Calculated properties

With one-shot HSE06 on r²SCAN+rVV10 orbitals and geometries, we obtain for a free-standing (001) slab of polar orthorhombic (Pca21) HfO₂ with 4 cation layers (polar c axis, F⁻ adsorption on the positive face and F-for-O substitution on the negative face, 1 of each per 26 Å² surface cell) (remark: not checked against measurements; the k-mesh can miss a band edge) an ionisation energy of the positively polarised face of 7.12 eV, an ionisation potential at the negatively polarised face of 8.20 eV, an EA (positive polar face) of 2.01 eV, an E_vac − E_CBM at the negative polar face of 3.09 eV and a calculated electronic band gap (counting any surface states) of 5.11 eV.
With one-shot HSE06 on r²SCAN+rVV10 orbitals and geometries, we obtain for an unsupported 7-cation-layer ZrO₂ (112) slab cleaved from the tetragonal P42/nmc phase (clean slab, indexed to a 3.6 × 3.6 × 5.2 Å bulk cell) (remark: not checked against measurements; the k-mesh can miss a band edge) an energy from the valence band maximum to the vacuum level (average of both surfaces) of 7.03 eV, a depth of the conduction band minimum below the vacuum level, averaged over both faces of 2.13 eV and a calculated electronic band gap (counting any surface states) of 4.90 eV.
With r²SCAN+rVV10, we obtain for a free-standing HfO₂ slab (parent phase: monoclinic P21/c, orientation: (1̄11), cation layers: 6) (bare, doped with 1 Zr for Hf per 44 Å² cell, dopants in the middle layers) (remark: not checked against measurements; the k-mesh can miss a band edge) an ionisation potential referenced to the higher of the two faces' vacuum levels of 6.85 eV, an ionisation energy on the lower-vacuum-level side of 6.82 eV, an electron affinity referenced to the higher of the slab's two vacuum levels of 2.76 eV, an electron affinity of the surface with the lower vacuum level of 2.73 eV and a calculated electronic band gap (counting any surface states) of 4.09 eV.
Calculations on free-standing wz-AlN(101̄0) (bulk space group P6_3mc, thickness of 4 cation layers) (clean slab) with HSE06 on r²SCAN+rVV10 geometries (remark: this method missed its lab check; the k-mesh can miss a band edge) yield an E_vac − E_VBM(bulk) averaged over both surfaces of 6.71 eV.
Calculations on a free-standing (010) film of 4 cation layers cut from brookite (Pbca) TiO2 (indexed on a 9.2 × 5.4 × 5.1 Å cell, bare) with one-shot HSE06 on r²SCAN+rVV10 orbitals and geometries (remark: not checked against measurements; the k-mesh can miss a band edge) yield an energy from the valence band maximum to the vacuum level (average of both surfaces) of 8.41 eV.